Simulation summary

- gas-phase dissociative ionization e⁻ + InMe(NMe3) → In(NMe3)⁺ + CH3 + 2 e⁻: PBE0-D3(BJ)//ωB97X-D3(BJ) (remark: not checked against measurements) thermochemical onset at 0 K 6.97 eV
- gas-phase dissociative ionization e⁻ + WCp2H → WCpH + Cp⁺ + 2 e⁻: B2GP-PLYP-D3(BJ)//ωB97X-D3(BJ) (remark: not checked against measurements) thermochemical onset at 0 K 13.82 eV
- the gas-phase dissociative electron attachment e⁻ + WO2F → WOF + O⁻: PBE0-D3(BJ)//ωB97X-D3(BJ) (remark: not checked against measurements) thermochemical onset at 0 K 5.60 eV
- gas-phase ion-pair formation e⁻ + InMeBr2 → InBr2⁻ + CH3⁺ + e⁻: CCSD(T)//ωB97X-D3(BJ) (remark: not checked against measurements) thermochemical onset at 0 K 9.06 eV